{"compound": "InP (110) surface, bare before adsorption, with 2.7 × 10¹⁴ Cl atoms/cm² adsorbed", "system": "periodic surface cell, 1.47 nm² in area", "method": "r2SCAN+rVV10", "remark": "a rebuilt layer, which a real surface needn't reach; from a provisional projection", "initial mean ICOHP of the In–P back bonds that survive modification, for surface In that ends up lifted and bonded to 2 added Cl [eV]": -5.07, "post-modification average ICOHP of the intact back-bonds to P from a raised surface In coordinated to 2 added Cl [eV]": -4.26}